DFT results

Crystal; System; Theory; Remark; Result
antipolar o-Hf₀.₅Zr₀.₅O₂ (211) film (Pbca, freestanding, 5 cation layers thick); indexed using lattice parameters 10.0, 5.2 and 5.1 Å, Hf planes alternating with Zr planes, 4 O-to-NH exchange(s) per 90 Å² on each of the two surfaces; one-shot HSE06 on r2SCAN+rVV10 orbitals and geometries; "not checked against measurements; sensitive to the arrangement of H; the k-mesh can miss a band edge"; "ionisation energy (face with the higher vacuum level) 6.44 eV; ionisation energy (face with the lower vacuum level) 6.39 eV; electron affinity (face with the higher vacuum level) 1.63 eV; electron affinity (face with the lower vacuum level) 1.59 eV; computed band gap (counting any surface states) 4.80 eV"
freestanding Hf₀.₅Zr₀.₅O₂ membrane with (1̄11) faces and 6 cation layers, derived from the monoclinic P21/c polymorph; Hf and Zr in alternate planes, bare, doped with 1 Zn for Hf and 1 O vacancy per 44 Å² cell, dopants in the middle layers; one-shot HSE06 on r2SCAN+rVV10 orbitals and geometries; "not checked against measurements; the k-mesh can miss a band edge"; "ionisation energy (face with the higher vacuum level) 7.63 eV; ionisation energy (face with the lower vacuum level) 7.13 eV; electron affinity (face with the higher vacuum level) 2.69 eV; electron affinity (face with the lower vacuum level) 2.19 eV; computed band gap (counting any surface states) 4.94 eV"
free-standing (101) slab of polar orthorhombic (Pca21) HfO₂ with 8 cation layers; polar axis [001], HCl-covered surfaces (3 HCl/36 Å² each); one-shot HSE06 on r2SCAN+rVV10 orbitals and geometries; "not checked against measurements; it may have no barrier to the lower form; sensitive to the arrangement of H; only metastable; the k-mesh can miss a band edge"; "ionisation energy (polarization's positive face) 7.54 eV; ionisation energy (polarization's negative face) 8.13 eV; electron affinity (polarization's positive face) 3.59 eV; electron affinity (polarization's negative face) 4.19 eV; computed band gap (counting any surface states) 3.94 eV"
freestanding Hf₀.₅Zr₀.₅O₂ membrane with (001) faces and 6 cation layers, derived from the monoclinic P21/c polymorph; Hf and Zr in alternate planes, 2×1 cell, bare, doped with 1 Ti for Hf per 53 Å² cell, dopants in the second cation layer at the face with the lower vacuum level before doping; r2SCAN+rVV10; "not checked against measurements; the k-mesh can miss a band edge"; "ionisation energy (face with the higher vacuum level before doping) 7.84 eV; ionisation energy (face with the lower vacuum level before doping) 7.36 eV; electron affinity (face with the higher vacuum level before doping) 4.54 eV; electron affinity (face with the lower vacuum level before doping) 4.05 eV; computed band gap (counting any surface states) 3.31 eV"
freestanding (100)-oriented cubic fluorite CeO₂ (Fm-3m) film 6 cation layers thick; with 1 adsorbed HF per face in a 29 Å² surface unit cell; HSE06 on r2SCAN+rVV10 geometries; "not checked against measurements; sensitive to the arrangement of H; the k-mesh can miss a band edge"; "ionisation energy (mean of both faces) 8.30 eV; electron affinity (mean of both faces) 4.79 eV; computed band gap (counting any surface states) 3.51 eV"